First-principles data

Within SG4, a (010)-oriented Cd<sub>2</sub>HgSe<sub>2</sub>Te surface [Cm, No. 8] (11.0 Å thick layer) (remark: doubtful: it includes the strain energy of another functional's geometry) is found to have a surface energy per unit area of 0.22 J/m2.
The (110) surface of Ta2S3 [P21/m] (8.6 Å film) was studied in r2SCAN meta-GGA, where its surface energy per unit area equals 1.46 J/m2.
Within r2SCAN meta-GGA, a (010)-oriented Ca<sub>3</sub>PdCu surface [P2<sub>1</sub>/m, No. 11] (4.2 Å thick layer) is found to have a surface energy per unit area of 0.65 J/m2.
Within vdW-DF2, a (11-20)-oriented SrAl<sub>2</sub>H<sub>2</sub> surface [P-3m1, No. 164] (11.3 Å thick layer) (remark: doubtful: it includes the strain energy of another functional's geometry) is found to have a surface energy per unit area of 1.00 J/m2.
Within HSE06 hybrid DFT, a (001)-oriented CaPdAs<sub>2</sub> surface [Cmcm, No. 63] (9.3 Å thick layer) (remark: doubtful: it includes the strain energy of another functional's geometry) is found to have a surface energy per unit area of 0.64 J/m2.
Within AM05, a (11-20)-oriented NaCuBrI surface [P3m1, No. 156] (4.3 Å thick layer) is found to have a surface energy per unit area of 0.12 J/m2.
a (100)-oriented LuAlSi surface [Cmcm, No. 63] (7.9 Å thick layer) was studied in HISS+SOC (remark: doubtful: it includes the strain energy of another functional's geometry), where its surface energy per unit area equals 1.47 J/m2.
Within HISS, the (001) surface of CsBr3 [Pnma] (14.3 Å film) (remark: doubtful: it includes the strain energy of another functional's geometry) is found to have a surface energy per unit area of 0.06 J/m2.
a (001)-oriented Sr<sub>2</sub>SnS<sub>3</sub> surface [C2/c, No. 15] (7.9 Å thick layer) was studied in HSEsol (remark: doubtful: it includes the strain energy of another functional's geometry), where its surface energy per unit area equals 0.44 J/m2.
The (11-20) surface of CoNiCu6 [R3m] (6.2 Å film) was studied in PET-OMat-S (machine-learned potential), where its surface energy per unit area equals 1.88 J/m2.
The (11-20) surface of HfZrAsP [P-3m1] (7.4 Å film) was studied in MACE-MPA-0 (machine-learned potential), where its surface energy per unit area equals 1.52 J/m2.
a (110)-oriented Y<sub>3</sub>PdAg<sub>2</sub> surface [P4/mmm, No. 123] (7.5 Å thick layer) was studied in r2SCAN meta-GGA, where its surface energy per unit area equals 1.09 J/m2.